First-principles data

amorphous InGaZnO4 quenched at 3 K/ps, O atom (bonded to 1 In, 1 Ga and 2 Zn; 2.67 Å from the defect) at interstitial H (charge -1; as H on metal; nearest metals In at 1.8 Å, Zn at 1.9 Å, Zn at 2.1 Å, Zn at 2.3 Å and In at 3.2 Å); HSE06 on r2SCAN geometries (remark: such values missed their lab check; a learned potential made the glass; usually not the lowest form at this charge; includes a lasting rearrangement of the glass); ¹⁷O quadrupole coupling C_Q (eQV_zz/h): 1.79 MHz
amorphous oxide of In and Zn in the atomic ratio 1:1, O atom (bonded to 3 In and 1 Zn; 3.42 Å from the defect) at interstitial H (charge -1; as a hydroxyl; nearest metals Zn at 2.4 Å, Zn at 2.5 Å, In at 2.5 Å, In at 2.6 Å and In at 2.7 Å); HSE06 on r2SCAN geometries (remark: such values missed their lab check; a learned potential made the glass; it may ionize in a larger cell; metals trap two of the electrons, and in HSE06 such forms are almost never as stable as charge +1; includes a lasting rearrangement of the glass); ¹⁷O quadrupole coupling C_Q (eQV_zz/h): 3.62 MHz
amorphous In-Ga oxide (In:Ga = 1:1), O atom (bonded to 3 In and 1 Ga; 2.90 Å from the defect) at interstitial H (charge -1; as H on metal; nearest metals In at 1.8 Å, Ga at 2.7 Å, In at 2.8 Å, Ga at 2.9 Å and Ga at 3.1 Å); HSE06 on r2SCAN geometries (remark: such values missed their lab check; a learned potential made the glass; usually not the lowest form at this charge); ¹⁷O quadrupole coupling C_Q (eQV_zz/h): -2.43 MHz